{"compound": "α-cristobalite SiO2(101) with 4.9 single silanols per nm²", "system": "band of the rock of CH3 bonded to C (mixed with the twist of CH2 bonded to C and Zn; the higher in wavenumber of 2 such; one mode per cell) at the reacting site after the step O-SiMe3* + ZnEt2 → O-ZnEt* + SiMe3Et (earlier: SiMe3(NMe2) binds at O-H and loses NMe2 as HNMe2), 1.6 nm² cell", "method": "r²SCAN+rVV10", "remark": "such values missed their lab check in r2SCAN+rVV10; the product may have lower forms", "harm. freq. [cm^-1]": 1248, "ω_harm (D in place of H) [cm^-1]": 973}